| crystal | space group | system | theory | remark | overall energy of reaction per atom etched [eV] |
|---|---|---|---|---|---|
| (110) surface of MgF2 | - | reaction Mg* + 2 F* + 2 CH3COOH(g) → Mg vacancy + Mg(CH3COO)2(g) + 2 HF(g) at a top Mg atom (originally bonded to 5 F), 1.58 nm² cell | rev-vdW-DF2//r²SCAN+rVV10 | r2SCAN+rVV10 missed its lab check on which materials etch | 4.66 |
| fluorinated monoclinic ZrO2(-111), with 18.0 F per nm² | - | reaction Zr* + 4 F* + 2 SiCl4(g) → Zr vacancy + ZrF2Cl2(g) + 2 SiFCl3(g) at a top Zr atom (originally bonded to 6 F; already out on the surface, 6.4 Å from its lattice site), in a rebuilt form of the surface, 1.33 nm² cell | r²SCAN+rVV10 | this method missed its lab check on which materials etch; the surface has many rebuilt forms, and lower ones may exist; the surface is metastable, as it has a lower form | 1.84 |
| β-ZrF4(100) with one ZrF4 adunit | - | reaction Zr* + 4 F* + 2 Hacnac(g) → ZrF2(acnac)2(g) + 2 HF(g) (acnac = 4-iminopent-2-en-2-olate) at the added Zr atom (originally bonded to 6 F), 1.54 nm² cell | rev-vdW-DF2//r²SCAN+rVV10 | r2SCAN+rVV10 missed its lab check on which materials etch | 1.44 |
| bulk Ga2O3 | C2/m | etch reaction 1/2 Ga2O3(s) + 3 HCl(g) + CH3CN(g) → GaCl3(CH3CN)(g) + 1.5 H2O(g) | rev-vdW-DF2//r²SCAN+rVV10 | only r2SCAN+rVV10 has a lab check's verdict | -1.02 |
| bulk LaCl3 | P63/m | etch reaction LaCl3(s) + 2 N2H4(g) → LaCl3(N2H4)2(g) | RPBE//r²SCAN+rVV10 | only r2SCAN+rVV10 has a lab check's verdict | -0.15 |
| ScF3(100) at its sixfold site | - | reaction Sc* + 3 F* + PMe3(g) → Sc vacancy + ScF3(PMe3)(g) at a top Sc atom (originally bonded to 6 F), 1.62 nm² cell | RPBE//r²SCAN+rVV10 | not checked against measurements; includes a rearrangement of the surface; the vacancy's form may be peculiar to r2SCAN+rVV10 | 3.13 |
| (111) surface of CaF2 | - | reaction Ca* + 2 F* + 2 HCOOH(g) → Ca vacancy + Ca(HCOO)2(g) + 2 HF(g) at a top Ca atom (originally bonded to 7 F), 1.52 nm² cell | ωB97M-V//r²SCAN+rVV10 | r2SCAN+rVV10 missed its lab check on which materials etch | 5.76 |
| β-ZrF4(100) with one added ZrF4 unit | - | reaction Zr* + 4 F* + 3 Ga(NMe2)3(g) → ZrF(NMe2)3(g) + 3 GaF(NMe2)2(g) at the added Zr atom (originally bonded to 6 F), 1.54 nm² cell | ωB97M-V//r²SCAN+rVV10 | r2SCAN+rVV10 missed its lab check on which materials etch | 3.53 |
| (111) surface of CdF2 | - | reaction Cd* + 2 F* + 2 Si(CH3)3(OCH3)(g) → Cd vacancy + Cd(OCH3)2(g) + 2 SiF(CH3)3(g) at a top Cd atom (originally bonded to 7 F), 1.50 nm² cell | rev-vdW-DF2//r²SCAN+rVV10 | r2SCAN+rVV10 missed its lab check on which materials etch | 3.52 |
| (001) surface of SnF4 | - | reaction Sn* + 4 F* + NMe3(g) → Sn vacancy + SnF4(NMe3)(g) at a top Sn atom (originally bonded to 6 F), 1.65 nm² cell | RPBE//r²SCAN+rVV10 | not checked against measurements | 0.57 |
| clean (111) surface of bixbyite Y2O3 | - | reaction Y* + 3 CF3COOH(g) → Y vacancy holding 3 H + Y(CF3COO)3(g) at a top Y atom (originally bonded to 5 O), 1.94 nm² cell | ωB97M-V//r²SCAN+rVV10 | r2SCAN+rVV10 missed its lab check on which materials etch | -0.89 |
| bulk CuCl | F-43m | etch reaction CuCl(s) + en(g) → CuCl(en)(g) (en = ethylenediamine) | RPBE//r²SCAN+rVV10 | only r2SCAN+rVV10 has a lab check's verdict | -0.23 |
| (0001) surface of LaF3 | - | reaction La* + 3 F* + 2 CH3SH(g) → La vacancy + LaF(SCH3)2(g) + 2 HF(g) at a top La atom (originally bonded to 9 F), 1.33 nm² cell | rev-vdW-DF2//r²SCAN+rVV10 | r2SCAN+rVV10 missed its lab check on which materials etch | 7.25 |
| PdCl2 (bulk) | Pnnm | etch reaction PdCl2(s) + 2 HBr(g) → PdBr2(g) + 2 HCl(g) | rev-vdW-DF2//r²SCAN+rVV10 | only r2SCAN+rVV10 has a lab check's verdict; another spin state is close in energy | 2.10 |
| β-PbF2 (111) facet | - | reaction Pb* + 2 F* + 2 Si(CH3)3(OCH3)(g) → Pb vacancy + Pb(OCH3)2(g) + 2 SiF(CH3)3(g) at a top Pb atom (originally bonded to 7 F), 1.35 nm² cell | r²SCAN+rVV10 | this method missed its lab check on which materials etch; may include a rearrangement of the surface; the vacancy's form may be peculiar to r2SCAN+rVV10 | 2.74 |
| MgO (bulk) | Fm-3m | etch reaction MgO(s) + 2 HCl(g) + N2H4(g) → MgCl2(N2H4)(g) + H2O(g) | r²SCAN+rVV10 | - | 0.11 |
| (10-14) surface of MnCl2 | - | reaction Mn* + 2 Cl* + 2 CH3COOH(g) → Mn vacancy + Mn(CH3COO)2(g) + 2 HCl(g) at a top Mn atom (originally bonded to 5 Cl), 1.58 nm² cell | rev-vdW-DF2//r²SCAN+rVV10 | r2SCAN+rVV10 missed its lab check on which materials etch | 2.68 |
| fluorinated rutile SnO2(110), with 9.3 F per nm² | - | reaction Sn* + 4 F* + 2 Ga(NMe2)3(g) → Sn vacancy + SnF2(NMe2)2(g) + 2 GaF(NMe2)2(g) at a top Sn atom (originally bonded to 5 O and 1 F), 1.29 nm² cell | HSE06-D3(BJ)//r²SCAN+rVV10 | r2SCAN+rVV10 missed its lab check on which materials etch; sensitive to the slab's thickness | 5.04 |
| GaF3(01-12) surface at a six-coordinate site | - | reaction Ga* + 3 F* + H(Me2amd)(g) → Ga vacancy + GaF2(Me2amd)(g) + HF(g) (Me2amd = N,N'-dimethylacetamidinate) at a top Ga atom (originally bonded to 6 F), 2.01 nm² cell | r²SCAN+rVV10 | this method missed its lab check on which materials etch | 3.93 |
| clean (111) surface of CuO | - | reaction Cu* + 2 HCl(g) + TMEDA(g) → Cu vacancy holding 2 H + CuCl2(TMEDA)(g) (TMEDA = tetramethylethylenediamine) at a top Cu atom (originally bonded to 3 O), 1.39 nm² cell | rev-vdW-DF2//r²SCAN+rVV10 | not checked against measurements; another spin state is close in energy; its electronic state is in doubt; r2SCAN+rVV10 distorts this crystal's cell | -1.91 |
| bulk CuBr | F-43m | etch reaction CuBr(s) + TMEDA(g) → CuBr(TMEDA)(g) (TMEDA = tetramethylethylenediamine) | ωB97M-V//r²SCAN+rVV10 | only r2SCAN+rVV10 has a lab check's verdict | 0.29 |
| YF3(010) | - | reaction Y* + 3 F* + 3 HI(g) → Y vacancy + YI3(g) + 3 HF(g) at a top Y atom (originally bonded to 8 F), 1.66 nm² cell | rev-vdW-DF2//r²SCAN+rVV10 | r2SCAN+rVV10 missed its lab check on which materials etch | 6.14 |
| six-coordinate site of α-AlF3(01-12) | - | reaction Al* + 3 F* + 3 HI(g) → Al vacancy + AlI3(g) + 3 HF(g) at a top Al atom (originally bonded to 6 F), 1.92 nm² cell | RPBE//r²SCAN+rVV10 | r2SCAN+rVV10 missed its lab check on which materials etch | 4.15 |
| CoCl2(10-14) with a single extra CoCl2 formula unit | - | reaction Co* + 2 Cl* + 2 CO(g) → CoCl2(CO)2(g) at the added Co atom (originally bonded to 4 Cl), 1.49 nm² cell | HSE06-D3(BJ)//r²SCAN+rVV10 | not checked against measurements; another spin state is close in energy | 0.24 |